Calculated properties

the reaction Ni(acac)2* → Ni(acac)* + acac* on Ni/Si-terminated NiSi(111) precovered with 7.8 Ni per nm², 1.54 nm² cell, acac: acetylacetonate / harmonic transition-state theory on r²SCAN+rVV10//rev-vdW-DF2 (remark: the same calculation in rev-vdW-DF2 missed its lab check on clean surfaces' barriers; the surface itself rearranges; DFT didn't follow the whole path; may be too fast, as any rise to the separated fragments isn't counted) / log₁₀ of the forward rate constant kf (s⁻¹) at 200 °C: 0.8 / log₁₀ of the forward rate constant kf (s⁻¹) at 300 °C: 3.0 / log₁₀ of the forward rate constant kf (s⁻¹) at 400 °C: 4.6 / common logarithm of the reaction probability per molecule striking the surface from the gas at 300 °C: 0.0
near-interfacial O vacancy in the Al₂O₃/In₀.₅Ga₀.₅As(001) heterostructure (As-terminated substrate), 1.8 Å into the amorphous Al2O3 from interface 1, the upper As-terminated (001) face of In0.5Ga0.5As against Al2O3, at a site bonded to 4 Al, Fermi level at the VBM of In0.5Ga0.5As, against O2 molecules / HISS (remark: one site in one model; the carrier is trapped on other atoms nearby; not checked against measurements) / formation energy of the defect with charge q = +1: 6.78 eV
the reaction N2O* → NO* + N* on Ru(0001) precovered with 2.5 acac per nm², 1.59 nm² cell, acac: acetylacetonate / optB88-vdW//rev-vdW-DF2 (remark: not checked against measurements) / ΔE_rxn (species adsorbed separately): -1.83 eV
bare (001) surface of monoclinic HfO₂, etch step PF3(g) → F (on 2 Hf) + PF2 (on 1 Hf and 1 O), with the surface's Hf-O parted (PF3 breaking its P-F bond), 1.06 nm² surface cell / r²SCAN+rVV10 (remark: the surface is metastable, as it has a lower form) / qTS(Hf) of the reacting atom (Bader): 2.71 e / qTS(O) of the reacting atom (Bader): -1.32 e / qTS(P) of the reacting atom (Bader): 2.28 e / qTS(F) of the reacting atom (Bader): -0.80 e
octafluorocyclobutane adsorbed on bare hexagonal La2O3(0001), adsorbed without dissociation, 0.83/nm² / rev-vdW-DF2//r²SCAN+rVV10 (remark: not checked against measurements) / adsorption energy (negative if bound): -0.39 eV
RuSi (No. 221), point defect Ge_Ru / DFT-r2SCAN (remark: not checked against measurements; may not be converged with the cell's size) / solution energy of Ge relative to bulk Ge and bulk Ru: 5.36 eV
o-Hf₀.₅Zr₀.₅O₂(100) on a-SiO₂, O vacancy with added 2 H (charge +2; at the interface; nearest its centre are H at 1.2 Å, O at 1.9 Å and H at 2.1 Å) in a stack / PBEsol on HSE06 geometries (remark: atoms' shifts narrowly missed their lab check; one small model of the interface; the alloy is an ordered stand-in) / O 1s ΔBE due to the defect (initial state, single atom, r = 3.1 Å from the defect centre): 0.72 eV / defect-induced initial-state O 1s binding-energy shift for one atom 3.4 Å from the defect center (lower-valued of 2 site types at that distance): 0.39 eV / initial-state O 1s BE shift due to the defect for the atom with the higher of 2 distinct values 3.4 Å from its center: 0.55 eV / O 1s ΔBE due to the defect (initial state, single atom, r = 3.8 Å from the defect centre): 0.52 eV / O 1s ΔBE due to the defect (initial state, single atom, r = 4.0 Å from the defect centre): 0.58 eV / O 1s ΔBE due to the defect (initial state, single atom, r = 4.7 Å from the defect centre): 0.49 eV
bare Ir(111), loss peak (mostly the C-H stretch of CH3 bonded to N; the 2nd highest in wavenumber of 3 such) in the infrared difference spectrum (after less before, reacting groups only, field normal to the surface, 20 cm-1 line width) of the step NMe2* + H* → HNMe2 (earlier: HNMe2 dissociates at a bond to H), 1.0 nm² cell / r²SCAN+rVV10 (remark: such values missed their lab check in r2SCAN+rVV10; the product may have lower forms) / harm. freq.: 2864 cm⁻¹
MoSi₂ (No. 139), free-standing (001) slab, 1.17 nm thick,, 9-atomic-layer slab, both surfaces Si-terminated, unrelaxed spacing of 1.29 Å to the subsurface Mo layer, ordered N adlayer (9.7 atoms/nm²) on the top surface, T = 300 K, transport along [110] / PBEsol on rescaled r²SCAN geometries (remark: not checked against measurements) / ballistic conductance divided by width (Gb/W): 6.54 G₀/nm / conductance per unit cross-section in the ballistic limit: 0.433 ×10¹⁵ S/m² / (G_bal/A)/(G_bal/A)_bulk: 3.56 / σ/σ_bulk (same constant τ): 2.44 / ballistic conductance normalized to the clean-film value in the same crystallographic direction: 1.67
reaction Rh(acac)(cod)* → Rh(CH3C(O)CHC(CH2)O)(cod)* + H* on Rh(111) precovered with 5.7 CO per nm², 1.57 nm² cell, acac: acetylacetonate, cod: 1,5-cyclooctadiene / rev-vdW-DF2 (remark: this method missed its lab check on clean surfaces' barriers; any barrier to entering the layer is left out) / transition-state level on the energy profile, with the gas-phase reactant as zero: -2.41 eV
ZnO (P63mc), wurtzite structure, under a constant hydrostatic pressure of 4 GPa, in tension along [0001], other stresses relaxed, stress and strain counted from the hydrostatic state / DFT-r2SCAN / minimum eigenvalue of the acoustic tensor at 18.8% tensile strain: 13.1 GPa
In₂O₃(111) (bixbyite, Ia-3, fluorinated surface, 3.4 F/nm²), ligand transfer F* + AlCl(CH3)2 → CH3* + AlFCl(CH3), which hands CH3 to a top In atom (originally bonded to 3 O and 3 F; already with 2 CH3 in place of as many F; already 2.7 Å from its original site), 1.78 nm² surface cell / HSE06-D3(BJ)//r²SCAN+rVV10 (remark: r2SCAN+rVV10 missed its lab check on barriers; the barrier may be largely the molecule's release from another site) / transition-state energy relative to the separated reactants: -1.04 eV
alpha-Al2O3 (R-3c), Ir on Al's site, charge -2, spin 1, about C3 symmetry, nucleus: Al with 6 O at 1.91 to 1.93 Å, 2.7 Å from the atom with the most spin / PBEsol on HSE06 geometries (remark: this charge is never the stable one) / ²⁷Al CQ: 1.54 MHz / Voronoi spin population of the atom: -0.003 electrons
α-quartz GeO₂ (No. 152), Si_Ge-Y_Ge complex, charge 0, spin 1/2, about C1 symmetry, nucleus: Ge with 4 O at 1.73 to 1.80 Å, 1.8 Å from the atom with the most spin / r²SCAN on HSE06 geometries (remark: a lower, rearranged state exists; the isotropic part lacks core polarization) / ⁷³Ge isotropic HF parameter a: 20.0 MHz / ⁷³Ge anisotropic hf coupling A_aniso (A∥ = A_iso + 2A_aniso): 0.45 MHz
amorphous Al₂O₃ film on amorphous In₃GaZn₂O₈, O atom (bonded to 1 H at 0.97 Å and 3 Al at 1.91 to 1.99 Å; bonded to the added H; 4.6 Å into the amorphous Al2O3 from the interface) at an O vacancy with added H and F (charge +2; 1.5 Å into the amorphous Al2O3 from the interface) in a stack / DFT-HSE06 (remark: one small model of the interface; includes a wider rearrangement of the stack) / ground-state intrinsic atomic orbital (IAO) charge on the oxygen atom: -0.73 e
gaseous TeMe(OSiMe3), name: methyl(trimethylsiloxo)tellurium / binary-encounter-Bethe (BEB) theory on Hartree-Fock orbitals with an ωB97M-V threshold (remark: not checked against measurements) / electron ionization (EI) cross-section peak energy: 70 eV